DFT results

Within r²SCAN+D3(BJ), zinc-blende ZnSe in F-43m is found to have a ΔE relative to the WZ phase of -4.70 meV/atom.